Pb3Li8 (R-3m, no. 166), r2SCAN-optimized geometry / r2SCAN with spin–orbit coupling + Boltzmann transport with a constant mean free path (remark: the same calculation in r2SCAN missed its lab check; so anisotropic that a polycrystal's value can lie far from the mean) / initial slope dρ_H/dB of the ordinary Hall resistivity for B ∥ a at 295 K (negative if electron-like) -0.965 ×10⁻¹⁰ m³/C / initial slope dρ_H/dB of the ordinary Hall resistivity at 295 K for B ∥ c (negative if electron-like) 5.11 ×10⁻¹⁰ m³/C / orientationally averaged weak-field ordinary Hall coefficient at 295 K 1.06 ×10⁻¹⁰ m³/C
Pca2_1 Hf0.5Zr0.5O2:(Al,Ce) with 6.25% Al and 3.12% Ce on the cation sublattice and 1.56% charge-compensating V_O on the O sublattice, zero stress, single Zr15Hf14Al2CeO63 SQS, homogeneous polarization switching via Pbcm, O ions crossing the cation planes / r2SCAN+rVV10 / mean anion displacement relative to the cations 0.769 Å / average effective charge carried by an anion during switching -2.04 e